Compound & Symmetry & Case & Method & Remark & Result & experimental value \\
\hline
tetragonal Co$_2$Pt$_3$Cu & P4/mmm & (101) slab, t$_{film}$ = 10.4 Å & AM05 & - & WF 4.65 eV & - \\
monoclinic NaBaTa$_2$O$_6$ & C2/m & S$_{O}$ (site 2 of 2), 1 out of 18 & HSE & - & ΔE$_{sub}$ 3.83 eV & - \\
monoclinic CaAl$_2$O$_4$ & P2$_1$/m & Zn$_{Ca}$, 1 out of 4 & GGA-PBEsol & - & ΔE$_{sub}$ 4.54 eV & - \\
NiAu2Zn & P4mm & (110) surface, 8.1 Å film & SG4 & doubtful: it includes the strain energy of another functional's geometry & specific surface energy 1.44 J m-2 & - \\
CdZn3Se4 & P-4m2 & P substituting for Se (next to 4 Zn), 1 in 16 & r²SCAN & - & cell length a 4.038 angstrom; lattice parameter c 11.74 angstrom; average of the 4 shortest interatomic distances from the doping site 2.324 angstrom; volumetric strain based on volume per atom -0.911 % & - \\
rhombohedral BaPdGe$_2$ & R$\bar{3}$m & (11$\bar{2}$0) slab, t$_{film}$ = 12.8 Å & r²SCAN & - & average nearest-neighbor distance 2.754 angstrom; height difference between the highest and lowest nuclei in the film 11.30 angstrom; shortest interatomic distance 2.505 angstrom & - \\
monoclinic Nb$_7$ReRh$_8$ & C2/m & large pair separation & HSE & doubtful: it includes the strain energy of another functional's geometry & pair binding energy (negative = bound) 0.555 eV & - \\
orthorhombic NbRu$_2$NiAl$_2$ & Amm2 & (010) slab, t$_{film}$ = 8.4 Å & vdW-DF3-opt1 & - & DOS within ~0.2 eV of E$_F$ 0.624 states/eV per atom & - \\
monoclinic SrBi$_2$O$_4$ & C2/m & P$_{O}$ (site 2 of 4), 1 out of 16 & SevenNet-l3i5 (machine-learned potential) & doubtful: it includes the strain energy of another functional's geometry & ΔE$_{sub}$ 3.72 eV & - \\
monoclinic Al$_2$S$_3$ & C2/m & neutral V$_{S}$ (site 2 of 3), 60-site supercell, μ_Al at the Al-rich limit & r²SCAN & - & ΔE$_f$ 1.96 eV & - \\
ε-In$_2$S$_3$ & - & - & HSE & - & theoretical widest band gap in the vicinity of the Fermi level 1.470 eV; theoretical occupied-unoccupied gap 1.470 eV & In2S3 (I41/amd): band gap 2.1 eV \\
trigonal ordered PtS$_{0.8}$SeTe$_{0.2}$ & P3m1 & - & r²SCAN+D3(BJ) & - & cell length a 3.684 angstrom; lattice parameter c 25.97 angstrom & - \\
SnSi3C2Ge2 & P3m1 & (11-20) surface, 3.6 Å film & GGA-PBEsol & - & conduction band minimum below the vacuum level 4.06 eV & - \\
trigonal IrNi$_2$Sb$_6$ & P$\bar{3}$1m & (11$\bar{2}$0) slab, t$_{film}$ = 13.3 Å & vdW-DF-cx & doubtful: it includes the strain energy of another functional's geometry & specific surface energy 1.31 J m-2 & - \\
tetragonal CaBi & P4/mmm & neutral C$_{i}$, 32-site supercell, μ_Bi at the Bi-rich limit & r²SCAN & - & ΔE$_f$ 2.74 eV & - \\
HfTe & P-6m2 & neutral Hf interstitial, 36-atom cell, Te-rich & HSE & doubtful: it includes the strain energy of another functional's geometry & ΔE$_f$ 7.35 eV & - \\